HISS run on SnBiSbTe4 [No. 10], ultrathin sheet, 1 ML finished: calculated VBM–CBM gap = 1.07 eV
HSE12s run on YScO2 [No. 166], (10-10) facet, 10.2 Å thin film finished: calculated VBM–CBM gap = 0.00 eV